{"formula": "monoclinic HfO2", "sg": "P21/c", "case": "Sr(Hf)–Ta(Hf) complex, charge -2, spin 1/2, about C1 symmetry, nucleus: Sr with 7 O at 2.28 to 2.47 Å, part of the defect, 3.32 Å from the atom with the most spin", "xc": "HSE06", "remark": "the isotropic part lacks core polarization", "smallest-magnitude principal value of the ⁸⁷Sr hyperfine tensor [MHz]": 0.06, "intermediate-magnitude principal value of the ⁸⁷Sr hyperfine tensor [MHz]": 0.08, "⁸⁷Sr A-tensor principal value A_3 (ordered by increasing magnitude) [MHz]": -0.24}